According to r²SCAN, KGdP2O7 (space group C2) has a Gd local moment of 6.85 μ_B.